Computed values

Pd13Ag3 (Amm2, no. 38) by HSE06 → density of states within about 0.4 eV of the Fermi energy 0.971 states/eV per atom
ordered V2In0.5Al0.5C (P-6m2, no. 187), gallium dopant on an indium site (Ga(In)), site fraction 1/4 by r2SCAN → density of states within about 0.4 eV of the Fermi energy 0.591 states/eV per atom